DFT results

Rh2O3(II)-type Ga2O3, (001) plane strained biaxially by +2.4% / PBEsol / distance from gallium to the furthest atom in its first coordination sphere: 2.198 Å / strain perpendicular to the (001) plane: -1.811 %
Ge3SiO8 in P2/m / revPBE / computed minimum direct energy gap: 1.927 eV
Mg1 O2 Pb1, atomically thin sheet / PBEsol (remark: doubtful) / CBM depth below vacuum: 1.7 eV
Cs1 I3 Pb1 in Pm-3m / HSE06@PBE / computed minimum direct energy gap: 1.565 eV